Computed values

Calculations on Y2SiTe (space group P4/mmm) with DFT (r2SCAN) yield a D(E) averaged from about 0.2 eV below to about 0.2 eV above EF of 0.222 states/eV per atom and an average Fermi velocity of 5.114 10⁵ m/s.
With hybrid DFT (HSE06), we obtain for As4Ga4InSb (space group Cm, no. 8) a directional harmonic mean hole mass ⟨1/mh*⟩⁻¹ of 0.105 m_0.
With PET-OMAD-S (machine-learned potential), we obtain for AlLi2LuO4 (space group I-42m, no. 121) (remark: doubtful: it relaxed to a cell whose proportions differ from the given one's by over 8%; without LO-TO splitting) an ω_max(Γ) of 696 cm⁻¹.
Calculations on BeSnPAs (space group I212121) with TPSS yield a directional harmonic mean hole mass ⟨1/mh*⟩⁻¹ of 0.197 m_0.